1. bare TiN(100) surface, reaction H2 → H* + H* (with one H going to the surface's N), 1.16 nm² of surface per supercell: r²SCAN+rVV10 length of the new H-N bond in the product 1.06 Å
2. amorphous Si3N4 with 4.3 NH2 and 4.3 NH per nm², reaction MeSH → SMe* + H* (by S-H scission, opening one of the surface's Si-N bonds; MeSH = methanethiol), 1.16 nm² cell: r²SCAN+rVV10 (remark: its edge-sharing tetrahedra may be unusually reactive; one patch of a glass that a learned potential made; the slab has a lower form) length of the new H-N bond in the product 1.01 Å, length of the new S-Si bond in the product 2.17 Å